Simulation summary

Crystal, Symmetry, System, Functional, Result
B2 CoAl, "Pm-3m, cubic", "-1.5% biaxial strain in (001), no Poisson relaxation", EAM (force field), "energy difference ΔE with respect to the unstrained lattice 5.446 meV atom⁻¹; average in-plane normal stress (+ tensile, − compressive) -4.712 GPa"
Ti2MoRu, "P4/mmm, tetragonal", -, DFT (LDA), mean atomic volume 14.3 Å³ per atom